formula, symmetry, system, functional, remark, result
monoclinic ZrO2, P21/c, "Cl on O's site next to a vacancy of O, charge +1, on the O site with 3 Zr at 2.05 to 2.16 Å", r2SCAN, such values missed their lab check, "ΔE_B(O 1s) w.r.t. perfect bulk (initial-state approx., 1 atom, 4.8 Å from defect center) 0.50 eV"
m-HfO2, -, "interstitial H atom adjacent to a substitutional S impurity at the O site, q = +3, 3-fold coordinated O site, host O–Hf bond lengths 2.04–2.14 Å", r2SCAN, such values missed their lab check, "ΔE_B(O 1s) w.r.t. perfect bulk (initial-state approx., 1 atom, 1.6 Å from defect center) 1.96 eV; ΔE_B(O 1s) w.r.t. perfect bulk (initial-state approx., 1 atom, 2.1 Å from defect center) 0.83 eV; ΔE_B(O 1s) w.r.t. perfect bulk (initial-state approx., 1 atom, 2.9 Å from defect center) 2.97 eV; ΔE_B(O 1s) w.r.t. perfect bulk (initial-state approx., 1 atom, 3.0 Å from defect center) 0.78 eV; ΔE_B(O 1s) w.r.t. perfect bulk (initial-state approx., 1 atom, 3.4 Å from defect center) 0.86 eV; ΔE_B(O 1s) w.r.t. perfect bulk (initial-state approx., 1 atom, 3.5 Å from defect center) 0.80 eV"
HfZrO4, Pc, "Al on Hf's site next to Ta on Hf's site, polar orthorhombic phase, Hf and Zr in alternate (001) planes, charge 0", r2SCAN, such values missed their lab check, "ΔE_B(O 1s) w.r.t. perfect bulk (initial-state approx., 1 atom, 2.9 Å from defect center) 0.27 eV; ΔE_B(O 1s) w.r.t. perfect bulk (initial-state approx., 1 atom, 3.0 Å from defect center) 0.30 eV; ΔE_B(O 1s) w.r.t. perfect bulk (initial-state approx., 1 atom, 3.2 Å from defect center) -0.20 eV; ΔE_B(O 1s) w.r.t. perfect bulk (initial-state approx., 1 atom, 3.3 Å from defect center) -0.02 eV; ΔE_B(O 1s) w.r.t. perfect bulk (initial-state approx., 1 atom, 3.5 Å from defect center) 0.04 eV; initial-state O 1s BE shift vs. pristine bulk (one atom at 3.7 Å from the defect center, lower-valued of 2 distinct environments there) -0.21 eV"